DFT results

With PBE, we obtain for orthorhombic Ba₂OsO₅ (space group Cmcm) (NM calculation) a volumetric mass density of 6.55 g/cm^3, a cohesive energy of 5.48 eV/atom and a N(E_F) of 0.81 per eV per atom.
With r2SCAN+rVV10, we obtain for rhombohedral CuIn₃SnP₄ (space group R3m) a volumetric mass density of 4.62 g/cm^3, a ΔE vs. competing phases of 108 meV/atom and a cohesive energy of 3.46 eV/atom.
With r²SCAN, we obtain for tetragonal CsNa₄Cu (space group I4/mcm) a volumetric mass density of 1.84 g/cm^3, a cohesive energy of 1.31 eV/atom and a N(E_F) of 0.43 per eV per atom.
With r²SCAN, we obtain for triclinic Sr₂CoSbO₆ (space group P1̄) a volumetric mass density of 5.89 g/cm^3, a ΔE vs. competing phases of 45 meV/atom and a cohesive energy of 5.00 eV/atom.
Calculations on PdRe2O8 (space group C2/m) with r2SCAN+rVV10 yield a volumetric mass density of 5.93 g/cm^3, a ΔE vs. competing phases of 30 meV/atom and a cohesive energy of 5.36 eV/atom.
With PBE, we obtain for hexagonal K₂LaAuTe₃ (space group P6₃/mmc) a volumetric mass density of 5.14 g/cm^3, a ΔE vs. competing phases of 0 meV/atom, a cohesive energy of 3.47 eV/atom and a N(E_F) of 0.016 per eV per atom.
Calculations on cubic RhBi₂ (space group Pa3̄) with r²SCAN yield a volumetric mass density of 11.67 g/cm^3, a ΔE vs. competing phases of 106 meV/atom, a cohesive energy of 3.45 eV/atom and a N(E_F) of 0.83 per eV per atom. In the lab, RhBi2 (β) shows a density of 11.4 g/cm³ (X-ray).
With r2SCAN+rVV10, we obtain for rhombohedral Sr₃O₂Cl₂ (space group R3̄m) a volumetric mass density of 3.93 g/cm^3, a ΔE vs. competing phases of 186 meV/atom and a cohesive energy of 4.86 eV/atom.
Calculations on RbCrH4 (space group C2/m) with r2SCAN+rVV10 yield a volumetric mass density of 2.62 g/cm^3 and a cohesive energy of 2.46 eV/atom.
Calculations on hexagonal BaAg₂C₄ (space group P6/mmm) with r2SCAN+rVV10 yield a volumetric mass density of 4.94 g/cm^3, a ΔE vs. competing phases of 645 meV/atom and a cohesive energy of 5.13 eV/atom.
With r²SCAN, we obtain for Ag2F (space group I4/mmm) a volumetric mass density of 8.93 g/cm^3, a cohesive energy of 3.01 eV/atom and a N(E_F) of 0.12 per eV per atom. In the lab, Ag2F (P-3m1) shows a density of 8.57 g/cm³.
With r2SCAN+rVV10, we obtain for hexagonal RbZnSb (space group P6₃/mmc) a volumetric mass density of 4.59 g/cm^3, a ΔE vs. competing phases of -95 meV/atom and a cohesive energy of 2.26 eV/atom.
Calculations on tetragonal RbCu₂Sb₂ (space group I4/mmm) with r2SCAN+rVV10 yield a volumetric mass density of 6.24 g/cm^3, a ΔE vs. competing phases of 74 meV/atom, a cohesive energy of 3.10 eV/atom and a N(E_F) of 0.26 per eV per atom.
Calculations on hexagonal PrCrGe₃ (space group P6₃/mmc) with r²SCAN yield a volumetric mass density of 6.99 g/cm^3, a ΔE vs. competing phases of 46 meV/atom and a N(E_F) of 0.24 per eV per atom.
Calculations on tetragonal K₃MnTe₄Br (space group I4/mcm) with PBE yield a volumetric mass density of 3.40 g/cm^3, a ΔE vs. competing phases of 157 meV/atom and a cohesive energy of 2.65 eV/atom.
With r2SCAN+rVV10, we obtain for trigonal Tl₂Ca₄O₅ (space group P3̄m1) a volumetric mass density of 6.14 g/cm^3, a ΔE vs. competing phases of 1 meV/atom and a cohesive energy of 5.11 eV/atom.
With r2SCAN+U, we obtain for rhombohedral BaCrF₄ (space group R3̄) a volumetric mass density of 4.18 g/cm^3.
Calculations on trigonal LuCuTe₂ (space group P3m1) with r2SCAN+rVV10 yield a volumetric mass density of 7.58 g/cm^3, a ΔE vs. competing phases of 37 meV/atom and a cohesive energy of 4.37 eV/atom.
Calculations on cubic NaMn₃O₄ (space group Pm3̄m) with r²SCAN yield a volumetric mass density of 5.09 g/cm^3, a ΔE vs. competing phases of 127 meV/atom, a cohesive energy of 4.63 eV/atom and a N(E_F) of 0.23 per eV per atom.
With r2SCAN+rVV10, we obtain for KVTe2 (space group P-3m1) a volumetric mass density of 4.91 g/cm^3, a cohesive energy of 3.53 eV/atom and a N(E_F) of 0.997 per eV per atom.
With r²SCAN, we obtain for rhombohedral La₃Ir₂ (space group R3̄) a volumetric mass density of 9.97 g/cm^3, a ΔE vs. competing phases of 12 meV/atom, a cohesive energy of 5.94 eV/atom and a N(E_F) of 0.79 per eV per atom.
With r2SCAN+rVV10, we obtain for CsAuCl3 (space group C2/m) a volumetric mass density of 4.77 g/cm^3, a ΔE vs. competing phases of 49 meV/atom and a cohesive energy of 2.98 eV/atom.
Calculations on hexagonal USiB (space group P6₃/mmc) with r²SCAN yield a volumetric mass density of 10.03 g/cm^3, a ΔE vs. competing phases of 47 meV/atom, a cohesive energy of 5.90 eV/atom and a N(E_F) of 0.82 per eV per atom.
With r²SCAN, we obtain for La4Sc2RuSi3 (space group Immm) (no spin) a volumetric mass density of 5.48 g/cm^3, a cohesive energy of 5.00 eV/atom and a N(E_F) of 0.864 per eV per atom.